LuPO4 [Cmcm, No. 63]
functional: r²SCAN
electronic permittivity: 2.94
lowest optical vibration at Γ: 36 cm⁻¹
highest vibration at Γ, with the longitudinal shift: 1188 cm⁻¹

NaBaScH6 [F-43m]
functional: r²SCAN
volume: 15.2 Å³ per atom

Lu2Br2Cl [C2/m, No. 12]
functional: HSE06+D3
net moment: 0.00 μB per atom

Mg2Ru(CN)6 [P-31m, No. 162]
functional: r2SCAN+rVV10
static permittivity: 6.0

NdNbO4 [C2/c]
functional: r²SCAN
electronic permittivity: 4.40
lowest optical vibration at Γ: 107 cm⁻¹
highest vibration at Γ, with the longitudinal shift: 837 cm⁻¹
mean frequency of the polar vibrations: 139 cm⁻¹

ordered Rb0.75Na1.25TiO3 [P2, No. 3]
functional: r2SCAN+rVV10
energy of formation: -2.68 eV per atom

LiPaPt2 [Fm-3m]
functional: the learned potential PET-MAD, at its own relaxed structure and not DFT's
volume in a learned potential, at its own relaxed structure: 18.52 Å³ per atom
formation energy in a learned potential, at its own relaxed structures: -0.937 eV per atom
energy above rivals in a learned potential, at its own relaxed structures: 147 meV per atom

AcSbTe3Se [P4/nmm, No. 129]
functional: r2SCAN+rVV10
share of sunlight that a flat surface absorbs: 31 %
plasmonic quality −ε1/ε2 at 633 nm: 1.13
reflectance at 633 nm: 72 %